{"formula": "tetragonal SrIF", "sg": "P4/nmm", "case": "(0 0 1) face", "xc": "rev-vdW-DF2", "ionization potential [eV]": 6.85}